Calculated properties

An O atom (bonded to 1 In, 1 Ga and 1 Zn; 3.28 Å from the defect) at an O vacancy holding one H (charge +1; as H on metal; the missing O was bonded to 2 In, 1 Ga and 1 Zn; nearest metals In at 2.1 Å, Zn at 2.2 Å, Ga at 2.2 Å, In at 2.8 Å and Ga at 3.3 Å) in melt-quenched amorphous InGaZnO4 (quench rate 3 K/ps) was studied in DFT (r2SCAN) (remark: such values missed their lab check; a learned potential made the glass; includes a lasting rearrangement of the glass), where its ¹⁷O C_Q equals 4.76 MHz and its asymmetry η_Q of the quadrupole coupling tensor equals 0.29.